First-principles data

ordered Hf0.5Ti0.5N (R-3m), hydrogen interstitial (H(i)) by r2SCAN meta-GGA => binding energy E_b of one inserted H atom -1.82 eV, V(host + one H atom) − V(host) 2.8 Å^3, M_tot(host cell + one H atom) − M_tot(host cell) 0.00 Bohr magnetons
LiGdSn (P63mc), interstitial H by r2SCAN meta-GGA (remark: in a cell of 24 atoms) => binding energy E_b of one inserted H atom 0.10 eV, V(host + one H atom) − V(host) 0.3 Å^3